{"compound": "near-interface dangling-bond defect on a C atom bonded to three Si atoms, in SiO₂ on the polar (0001)/(000-1) surfaces of 4H-SiC", "system": "0.8 Å into the 4H-SiC from interface 2, the C face, (000-1), of 4H-SiC against SiO2, total charge 0, reaction: C• + NH3 → C-NH2 + H", "method": "r²SCAN+rVV10 + transition-state theory with a kT/h prefactor", "remark": "one path at one site in one model; not checked against measurements", "decadic logarithm of the forward rate constant in 1/s, corrected for zero-point energy, at 125 °C": -7.4, "decadic logarithm of the forward rate constant in 1/s, corrected for zero-point energy, at 400 °C": 1.1, "common logarithm of the zero-point-corrected back-reaction rate in s⁻¹ at 125 °C": 3.1, "common logarithm of the zero-point-corrected back-reaction rate in s⁻¹ at 400 °C": 7.4}
{"compound": "silver interstitial near the heterointerface of an amorphous Al₂O₃ film on amorphous InGa₃Zn₂O₈", "system": "1.5 Å into the amorphous InGa3Zn2O8 from interface 2, bonded to 4 O at charge +3, bonded to 3 O + 1 Zn at charge +1, Fermi level at the VBM of amorphous InGa3Zn2O8, against fcc Ag", "method": "r2SCAN meta-GGA", "remark": "one site in one model; includes a wider rearrangement of the stack; not checked against measurements", "defect formation energy in charge state +1 [eV]": -0.58}
{"compound": "Q³ α-cristobalite SiO₂(101) surface (4.9 SiOH nm⁻²)", "system": "band of the O-H stretch of weakly hydrogen-bonded OH bonded to Si (the highest in wavenumber of 3 such; 2 modes per cell) at the reacting site after the step Hf-O-H* + ZrCl4 → Hf-O-ZrCl3* + HCl (earlier: HfCl4 binds at O-H and loses Cl as HCl, then H2O replaces the grafted group's Cl with OH, releasing HCl (three times)), cell covering 1.6 square nanometres", "method": "DFT (PBEsol)", "remark": "such values missed their lab check in r2SCAN+rVV10; the product may have lower forms", "intensity-weighted mean harmonic frequency [cm^-1]": 3610}
{"compound": "monoclinic HfO₂", "space_group": "P2₁/c", "system": "vacancy on the O sublattice neighboring a Ti substitutional on Hf, most favourable atomic arrangement for each defect charge", "method": "DD-r²SCAN", "remark": "not checked against measurements", "charge-state transition level (2+/+) referenced to the VBM [eV]": 3.42, "rate of change with pressure of E_T − E_V for the (+2/+1) level [meV/GPa]": 14, "d(E_C − E_T)/dp, +2/+1 level [meV/GPa]": -6}
{"compound": "MgO", "space_group": "Fm3̄m", "system": "Co substitutional on Mg, μ_tot(q = 0) = 3 μB, μ_tot(q = -1) = 2 μB", "method": "HISS", "remark": "this method missed its lab check", "charge-state transition level (0/-) referenced to the VBM [eV]": 5.71, "charge-state transition level (0/-) under the CBM [eV]": 2.10}
{"compound": "amorphous phase of In-Ga-Zn-O with 4:1:1 cation stoichiometry", "system": "O atom (bonded to 2 In, 1 Ga and 1 Zn; 2.77 Å from the defect) at an O vacancy with one H 4.2 Å away (charge -1; as H on metal; the missing O was bonded to 1 In and 2 Ga; the metals nearest to the vacant site are Zn at 1.7 Å, In at 1.8 Å, In at 2.3 Å, In at 2.4 Å and Ga at 3.5 Å)", "method": "r2SCAN meta-GGA", "remark": "such values missed their lab check; a learned potential made the glass; metals trap two of the electrons, and in HSE06 such forms are almost never as stable as charge +1", "oxygen-17 quadrupolar coupling C_Q [MHz]": 3.20, "asymmetry parameter of the nuclear quadrupole interaction": 0.63}
{"compound": "monoclinic (P21/c) ZrO2 with Al on 12.5% of the cation sites and compensating vacancies on 3.12% of the O sites, with the dopants filling adjacent cation planes in turn, normal to the polar phase's c axis", "system": "stress-free, Zr28Al4O62 cell", "method": "r²SCAN+rVV10", "remark": "not checked against measurements; the monoclinic phase is strongly distorted", "shortest cell edge in the pseudocubic setting [Å]": 5.098, "intermediate pseudocubic lattice parameter [Å]": 5.141, "longest edge of the pseudocubic cell [Å]": 5.332}
{"compound": "lone gold adatom on monolayer WS₂", "method": "transition-state theory on r²SCAN+rVV10", "remark": "this method missed its lab check on barriers; the prefactor is assumed, and may be tenfold off", "hopping rate per path in the easiest direction at 25 °C [s⁻¹]": 1.2e+11, "hopping rate per path in the easiest direction at 100 °C [s⁻¹]": 3.3e+11}
{"compound": "hexagonal La₂O₃", "space_group": "P3̄m1", "system": "C substitutional on O, μ_tot(q = +5) = 1 μB, μ_tot(q = +4) = 0 μB, q = +5 in a metastable atomic configuration", "method": "r2SCAN meta-GGA", "remark": "it has rearranged away from the named sites; one charge is never the lowest (negative U); an unsure charge correction; one charge would lose its carrier to a band; from an extrapolated curve; such values missed their lab check", "Franck–Condon energy E_FC in final charge state +5, from the ground-state geometry of initial charge state +4 [eV]": 1.10, "dimensionless Huang–Rhys coupling constant S for the defect relaxing in charge state +5 from its charge +4 geometry": 37}
{"compound": "the gas-phase ligand exchange TiCpCl3 + SiH3N(CH3)2 → Ti(N(CH3)2)CpCl2 + SiH3Cl", "method": "transition-state theory with Eckart tunneling on ωB97M-V//ωB97X-D3(BJ)", "remark": "not checked against measurements", "common logarithm of the limiting high-pressure reaction probability per collision at 100 °C": -16.2, "common logarithm of the limiting high-pressure reaction probability per collision at 200 °C": -14.4, "common logarithm of the limiting high-pressure reaction probability per collision at 300 °C": -13.3, "common logarithm of the limiting high-pressure reaction probability per collision at 400 °C": -12.4}
{"compound": "Mg", "space_group": "P63/mmc", "system": "cleavage on the (11-20) plane, with a stepped cut in a cell of 5.14 × 10.99 Å", "method": "PBEsol on rescaled r²SCAN geometries", "remark": "not checked against measurements", "relaxed W_sep (two-surface total, lowest-energy r2SCAN geometry found) [J/m²]": 1.611}
{"compound": "H diffusion in Al (bulk)", "method": "r2SCAN meta-GGA", "remark": "this method missed its lab check", "diffusion activation energy Q, including any defect formation [eV]": 0.21}
{"compound": "Ru(10-10) with 1.1 Cl per nm² on its terrace", "system": "etch step *RuCl2 + *Cl → RuCl3(g) (the Ru is an adatom, and takes Cl from the terrace), 0.92 nm² cell", "method": "r²SCAN+rVV10", "remark": "not checked against measurements; r2SCAN+rVV10's magnetism here may be an artefact; the open-shell product is less sure", "desorption energy of the product molecule [eV]": 6.95}
{"compound": "a free-standing (101) film of 6 cation layers cut from tetragonal (P42/nmc) Hf0.5Zr0.5O2", "system": "indexed on a 3.6 × 3.6 × 5.2 Å cell, Hf and Zr in alternate planes, with 2 H2O taken up on each face, doped with 2 N for O and 1 O vacancy per 45 Å² cell, dopants in the outermost cation layer at the face with the higher vacuum level before doping", "method": "one-shot HSE06 on r²SCAN+rVV10 orbitals and geometries", "remark": "not checked against measurements; sensitive to the arrangement of H; the k-mesh can miss a band edge", "IE at the face with the higher vacuum level in the undoped film [eV]": 6.13, "ionisation energy at the face with the lower vacuum level before doping [eV]": 6.48, "E_A at the face with the higher vacuum level prior to doping [eV]": 1.25, "χ at the face whose vacuum level was lower before doping [eV]": 1.60, "computed VBM–CBM gap (counting any surface states) [eV]": 4.9}
{"compound": "gaseous Cr(CO)4(PH3)⁺", "system": "quartet, cation of: tetracarbonyl(phosphine)chromium", "method": "r²SCAN-D4//ωB97X-D3(BJ)", "remark": "a ground state's spin is unsure", "electronic energy of the S = 1/2 state relative to the S = 3/2 state [eV]": -0.10}
{"compound": "MgZn₇Se₈", "space_group": "F4̄3m", "system": "Na substitutional on Zn, ordered-alloy host, defect on the 24g position with 4 Se neighbours (mean distance 2.46 Å), pure elements as chemical-potential references, Δμ = 0", "method": "rev-vdW-DF2 with HSE06 band edges", "remark": "not checked against measurements", "formation energy ΔE_f with the Fermi level at the center of the bandgap [eV]": 0.50, "ground-state defect charge for E_F − E_V = E_g/2 [e]": -1}